r²SCAN+rVV10 run on PbCdHgSn2S5 [No. 107] (remark: doubtful: the cell and its end members may not have kept one structure) finished: energy of mixing from PbCd2Sn2S5 and PbHg2Sn2S5 in the I4/mmm structure = -4.615 meV/atom